Simulation summary

r2SCAN predicts that a Ga atom (bonded to 4 O; 2.74 Å from the defect) at an O vacancy holding two H (charge +2; as one H on metal and a hydroxyl; the missing O was bonded to 2 In, 1 Ga and 1 Zn; nearest metals Ga at 1.9 Å, Zn at 2.1 Å, In at 2.3 Å, In at 2.5 Å and Zn at 3.3 Å) in a-InGaZnO4 obtained at a quenching rate of 3 K ps⁻¹ (remark: not checked against measurements; a learned potential made the glass; without the cell's charged background, about 0.2 eV higher per unit of positive charge; with the core hole its sign may differ) has an initial-state Ga 1s core-level shift (CLS) from the mean Ga binding energy in the defect-free film of 0.26 eV and an initial-state Ga 1s core-level shift (CLS) from the same atom's binding energy in the pristine structure of 0.27 eV.